First-principles data

Q: What does r2SCAN+rVV10 shifted to the HSE06 gap give for tetragonal K2RbOI [P4/mmm, no. 123]?
A: The n∞ is 1.73, the high-frequency dielectric constant ε∞ is 3.01, the real part of the complex refractive index at 589 nm is 1.83, the Δn (long-wavelength limit) is 0.019, the 589 nm birefringence is 0.058 and the photon energy at which the direct absorption coefficient reaches 1 μm⁻¹ is 2.23 eV.

Q: What does r2SCAN with spin–orbit coupling give for rhombohedral Pd3MgLi2O8 [R-3m, no. 166]?
A: The valence-band spin splitting is 0.00 meV, the valence-band spin-splitting strength αv is 0.00 eV Å, the conduction band spin-splitting energy is 0.00 meV and the conduction-band spin-splitting constant α is 0.00 eV Å.

Task: estimate the r2SCAN+rVV10 result for NH4SnBr3 [P21].
Answer: mean atomic volume 19.0 Å³ per atom

Task: estimate the r2SCAN+rVV10 result for monoclinic C2H7O8PSr [P21/c, no. 14].
Answer: me* 8.80 m_e